{"compound": "BaMnIn3", "space_group": "Pm-3m", "method": "PBEsol+DMFT at 600 K with a fixed double counting, paramagnetic", "Eg (DMFT, paramagnetic) [eV]": 0.0, "DMFT instantaneous local magnetic moment [μB]": 2.93, "long-time local moment from DMFT [μB]": 2.49}
{"compound": "triclinic Sn₂AlCuO₆", "space_group": "No. 1", "method": "r2SCAN+rVV10", "theoretical VBM–CBM gap [eV]": 0.0}
{"compound": "Rb2GeF6", "space_group": "Fdd2", "method": "r2SCAN", "electronic part of the relative permittivity at the r²SCAN level": 1.89}
{"compound": "rhombohedral SnIn₃GeSbAs₂(011̄2)", "space_group": "No. 160", "method": "r2SCAN", "surface energy per unit area [J/m²]": 0.7}
{"compound": "monoclinic ReAlO₄", "space_group": "No. 12", "method": "HSE06", "theoretical VBM–CBM gap [eV]": 0.8}
{"compound": "cubic Fe₈Ti₅Ge₃", "space_group": "No. 221", "method": "r2SCAN", "modulus of rigidity [GPa]": 144, "Young's modulus [GPa]": 355}
{"compound": "LiFe3Ni3P4", "space_group": "P-6m2", "method": "r2SCAN", "density [g/cm³]": 6.04, "energy relative to the most stable decomposition products [meV atom⁻¹]": 5, "cohesive energy [eV per atom]": 4.43, "electronic density of states at the Fermi level N(EF) [per eV per atom]": 0.46}
{"compound": "monoclinic IrHfAg₂O₅", "space_group": "No. 6", "method": "r2SCAN", "mean atomic volume [Å³ per atom]": 13}
{"compound": "trigonal MoHfZnO₆", "space_group": "No. 149", "method": "r2SCAN", "density [g/cm³]": 7.08, "energy relative to the most stable decomposition products [meV atom⁻¹]": 127, "cohesive energy [eV per atom]": 5.85}
{"compound": "cubic Cr₄ScCuS₈", "space_group": "No. 216", "method": "r2SCAN", "heat of formation [eV per atom]": -1.2}
{"compound": "rhombohedral NbRuLi₂O₆", "space_group": "No. 148", "method": "HSE06", "theoretical VBM–CBM gap [eV]": 2.5}
{"compound": "monoclinic TiAuSe₄", "space_group": "No. 12", "system": "NSP calculation", "method": "r2SCAN+rVV10", "heat of formation [eV per atom]": -0.6}
{"compound": "hexagonal Bi₄Al₃Ta₃", "space_group": "No. 191", "method": "r2SCAN+rVV10", "magnetic moment [μB/atom]": 0.0}
{"compound": "orthorhombic SnZn₃O₅", "space_group": "No. 31", "method": "r2SCAN+rVV10", "mean atomic volume [Å³ per atom]": 12}
{"compound": "Mn2Mo3O8", "space_group": "P63mc", "method": "r2SCAN+U", "largest altermagnetic band splitting [eV]": 0.10, "stabilization energy of the best altermagnetic state over the best non-altermagnetic state [meV per magnetic atom]": 0.0}
{"compound": "tetragonal Fe₂CuO₂F₄", "space_group": "No. 136", "method": "r2SCAN+U+rVV10", "mean atomic volume [Å³ per atom]": 11}
{"compound": "ZrTaN3", "space_group": "R3c", "method": "r2SCAN", "magnetic moment [μB/atom]": 0.0}
{"compound": "orthorhombic GaV₃C", "space_group": "No. 63", "method": "r2SCAN+DMFT at 600 K with a fixed double counting, paramagnetic", "Eg (DMFT, paramagnetic) [eV]": 0.0, "mass enhancement m*/m from DFT+DMFT": 1.24, "Sommerfeld parameter γ per f.u. in dynamical mean-field theory (DMFT) [mJ/(mol K²)]": 7.1, "DMFT instantaneous local magnetic moment [μB]": 1.8, "long-time local moment from DMFT [μB]": 0.12}
{"compound": "hexagonal TiK₂Si₃O₉", "space_group": "No. 176", "method": "r2SCAN", "magnetic moment [μB/atom]": 0.0}
{"compound": "rhombohedral BeMn₃Nb₂", "space_group": "No. 166", "method": "PBEsol", "mean atomic volume [Å³ per atom]": 12}
{"compound": "monoclinic Cu₂NaF₆", "space_group": "No. 12", "method": "HSE06", "theoretical VBM–CBM gap [eV]": 0.9}
{"compound": "rhombohedral MoW₂N₆", "space_group": "No. 155", "method": "r2SCAN", "density [g/cm³]": 10.64, "energy relative to the most stable decomposition products [meV atom⁻¹]": 84, "cohesive energy [eV per atom]": 5.97}
{"compound": "trigonal TiCrPt₂O₆", "space_group": "No. 157", "method": "r2SCAN+U", "remark": "the magnetic order is undecided", "maximum magnetic moment on an individual atom [μB]": 2.42, "saturation magnetisation μ_0M_s [T]": 0.00, "spin polarization ratio at the Fermi energy (absolute value) [%]": 4, "energy of the lowest non-ferromagnetic order relative to the ferromagnetic state [meV per magnetic atom]": -22}
{"compound": "Mo2SiO7", "space_group": "P21", "method": "r2SCAN+rVV10", "magnetic moment [μB/atom]": 0.0}